DFT results

HISS run on c-Si, Ge–Pt complex (GeSi–PtSi), total spin moment of 0 μB in the +2 charge state and 1 μB in the +1 charge state (remark: the pair isn't bound at some charges) finished: configuration coordinate displacement ΔQ for the +2/+1 transition = 2.37 amu^½ Å, maximum displacement of any atom between the q = +2 and q = +1 geometries = 0.12 angstrom
r2SCAN run on baddeleyite (ZrO2), N interstitial (N_i), total spin moment of 1 μB in the -2 charge state and 0 μB in the -3 charge state (remark: one charge is never the lowest (negative U)) finished: configuration coordinate displacement ΔQ for the -2/-3 transition = 5.47 amu^½ Å, maximum displacement of any atom between the q = -2 and q = -3 geometries = 0.45 angstrom